- trigonal Cs3Rb2KAs2 (P3m1, no. 156): r²SCAN+rVV10 cell volume per atom 43.5 Å^3/atom
- monoclinic RbPbCuCl5 (C2/c, no. 15): r²SCAN+U+rVV10 cell volume per atom 30.3 Å^3/atom
- monoclinic La4B4Cl5 (C2/m, no. 12): DFT-r2SCAN cell volume per atom 22.2 Å^3/atom
- monoclinic La3Ni7Si4 (C2/m, no. 12): DFT-r2SCAN cell volume per atom 16.4 Å^3/atom
- tetragonal YNi6Si6 (P-4b2, no. 117): DFT-r2SCAN cell volume per atom 12.6 Å^3/atom
- orthorhombic Ba6IrPd2 (Pnnm, no. 58): DFT-r2SCAN cell volume per atom 44.2 Å^3/atom
- tetragonal BaPtGeSi2 (I4mm, no. 107): DFT-r2SCAN cell volume per atom 20.5 Å^3/atom
- BaIrTeO6 (P312): DFT-r2SCAN cell volume per atom 15.5 Å^3/atom